First-principles data

a-InGaZnO$_4$ cooled at a rate of 270 × 10¹² K/s, Ga atom (bonded to 4 O; 1.70 Å from the defect) at an O vacancy (charge +2; the missing O was bonded to 1 In, 1 Ga and 1 Zn; nearest metals Ga at 1.7 Å, Zn at 2.4 Å, In at 2.9 Å, Zn at 3.1 Å and In at 3.6 Å) | r2SCAN (remark: such values missed their lab check; a learned potential made the glass; the structure isn't a minimum in HSE06) | ⁷¹Ga NMR quadrupolar coupling parameter C_Q: 19.3 MHz | electric-field-gradient (EFG) asymmetry η: 0.29
am-Ga$_2$O$_3$, Ga atom (bonded to 4 O; 3.82 Å from the defect) at an O vacancy holding one H (charge +1; as H on metal; the missing O was bonded to 4 Ga; nearest metals Ga at 1.8 Å, Ga at 2.1 Å, Ga at 2.2 Å, Ga at 2.3 Å and Ga at 3.4 Å) | HSE06 on r2SCAN geometries (remark: such values missed their lab check; a learned potential made the glass) | ⁷¹Ga NMR quadrupolar coupling parameter C_Q: 24.8 MHz